Formula & Symmetry & Functional & Result \\
\hline
Ba$_{3}$Hf$_{2}$Nb$_{2}$O$_{12}$ & Pn$\bar{3}$m, no. 224 & HSE06 & calculated E$_{g}$^dir 3.99 eV; ρ 6.98 g/cm3; ΔE vs. competing phases 28 meV per atom \\
Pb$_{2}$OIF & Cmme, no. 67 & HSE06 & calculated E$_{g}$^dir 3.46 eV; calculated E$_{g}$ (with SOC) 2.67 eV \\
YRh$_{3}$O$_{6}$ & C2/m, no. 12 & HSE06 & calculated E$_{g}$^dir 3.43 eV; calculated E$_{g}$ (with SOC) 3.35 eV \\
Ca$_{5}$YWO$_{5}$NF$_{6}$ & P1, no. 1 & HSE06 & calculated E$_{g}$^dir 4.68 eV; calculated E$_{g}$ (with SOC) 4.61 eV \\
Ba$_{2}$CaSeO$_{6}$ & Fm$\bar{3}$m, no. 225 & HSE06 & calculated E$_{g}$^dir 4.48 eV; calculated E$_{g}$ (with SOC) 4.47 eV; ρ 5.93 g/cm3; ΔE vs. competing phases -29 meV per atom \\
HgIn$_{2}$Ge$_{2}$Si$_{3}$As$_{4}$ & Cc, no. 9 & HSE06 & calculated E$_{g}$^dir 0.88 eV \\
Pb2AcIBrF5 & C2 & r²SCAN+rVV10 & calculated E$_{g}$^dir 3.29 eV \\
MgAlTe$_{2}$I & I$\bar{4}$2d, no. 122 & HSE06 & calculated E$_{g}$^dir 2.70 eV; calculated E$_{g}$ (with SOC) 2.44 eV \\